Calculated properties

normal spinel MgGa₂O₄, under biaxial strain of -1% in the (001) plane by GFN1-xTB (tight binding) → strain energy per atom 0.633 meV per atom, mean in-plane stress σ_∥ (positive = tensile) -0.932 GPa
Ge3Si5 (Amm2) by GFN1-xTB (tight binding) → minimum optical phonon frequency ω_min at the Γ point (imaginary modes negative) 58.13 1/cm